r²SCAN+rVV10 gives C13H17N3OS [P-1] a C–H nearest-neighbor distance of 1.08 Å, a C–N nearest-neighbor distance of 1.32 Å, a C–O nearest-neighbor distance of 1.42 Å and a C–S nearest-neighbor distance of 1.74 Å. r²SCAN+rVV10 predicts that C8H20Cu4N2O18P4 [P-1] has a d ln μ/d ln V of the magnetic moment μ of 0.02 and a bulk modulus of 26.3 GPa. r2SCAN predicts that Ba2CaCuSb2F14 [C2/c] has a formation energy from the elements of -3.14 eV per atom. r2SCAN gives YRu2Al10 [Cmcm] a N(E_F) of 0.25 per eV per atom.